{"compound": "clean Si(100)-p(2×2) surface with asymmetric dimers", "system": "intact adsorbed MoCl5, 0.85 nm⁻² coverage", "method": "r2SCAN on r2SCAN+rVV10 geometries", "remark": "may be in another magnetic state; at best metastable, as a reacted form is lower", "ΔE_vac relative to the adsorbate-free surface [eV]": 0.12}
{"compound": "bare Cu(100) surface", "system": "Cl atom (bonded to Mo, and to 2 Cu of the surface) of intact adsorbed MoO2Cl2, 0.99 nm⁻² coverage", "method": "RPBE ΔSCF on r2SCAN+rVV10 geometries", "remark": "its lab check passed, but had no case like this; at best metastable, as a reacted form is lower", "Cl 2p3/2 BE (vs. E_F, one-point calibration to experiment) [eV]": 198.45}